Computed values

## BaSrBiSbO6 (space group R3), Rb substituting for Ba, 1 in 4
DFT-HSE06 results
remark: doubtful: the run may have ended in a false, metastable or unconverged electronic or spin state
calculated widest DOS gap near the Fermi level EF: 2.688 eV

## Hf2Ti2N3 (space group P-1, no. 2), neutral titanium self-interstitial (Ti_i), 35-atom simulation cell
MS-PBEl results
electronic density of states near the Fermi level (within about 0.4 eV): 0.415 states/eV per atom

## In2Ga4Te5Se (space group Cm, no. 8), 2D form, layer number N = 1
HSE06+D3(BJ) results
remark: doubtful: it includes the strain energy of another functional's geometry
ΔEf: -0.30 eV per atom

## Cu3Sn (space group I4/mmm, no. 139), lithium at the copper position (LiCu) (site 2 of 2), 1 out of 24
DFT-r2SCAN results
electronic density of states near the Fermi level (within about 0.4 eV): 0.257 states/eV per atom

## Y4CuSn8 (space group Pmm2, no. 25), lanthanum at the yttrium position (LaY) (site 2 of 4), 1 out of 8
r2SCAN+rVV10+SOC results
remark: doubtful: it includes the strain energy of another functional's geometry
substitutional energy: -0.02 eV

## CaZnSbH (space group P3m1, no. 156), neutral antisite zinc on the calcium sublattice (ZnCa), 36-atom supercell, referenced to the pure elements
DFT-PBEsol results
formation enthalpy: 3.61 eV

## Pt2NiCu3 (space group I41/amd), (001) surface, 11.0 Å film
DFT-HSE06 results
calculated band gap: 0.00 eV

## SrAg3Ga2 (space group C2/m, no. 12), (110) surface plane, thickness t = 8.2 Å
PET-OMat-S (machine-learned potential) results
γ_surf: 0.70 J/m^2

## YAgS2 (space group P2/m, no. 10), mercury at the silver position (HgAg), 1 out of 8
DFT-PBEsol results
substitutional energy: 0.84 eV

## Sc3Zn4Al2 (space group C2/m), (001) surface, 14.5 Å film
DFT-HSE06 results
calculated band gap: 0.00 eV

## InGaSSe (space group P3m1, no. 156), 2D form, layer number N = 1
rMGGAC results
remark: doubtful
EA: 3.72 eV

## SrRu2O6 (space group P-31m)
DFT-PBEsol results
B0: 101 GPa

## TiCu2Al (space group Fm-3m, no. 225), (110) surface plane, thickness t = 4.2 Å
EAM (force field) results
γ_surf: 1.40 J/m^2

## ScGaAl6N8 (space group Pm, no. 6), neutral nitrogen vacancy (VN) (site 4 of 8), 32-atom simulation cell
DFT-r2SCAN results
remark: doubtful
net μ_spin per cell: 0.125 μ_B
maximum site-projected spin moment: 0.014 μ_B

## MgLaCuZn (space group F-43m, no. 216), gold at the magnesium position (AuMg), 1 out of 8
SevenNet-l3i5 (machine-learned potential) results
substitutional energy: -0.45 eV

## ZrTaW2C4 (space group P21/m, no. 11), (010) surface plane, thickness t = 6.2 Å
DFT-r2SCAN results
mean NN distance: 2.048 Å
slab thickness between the outermost nuclei: 5.011 Å
shortest interatomic distance: 1.886 Å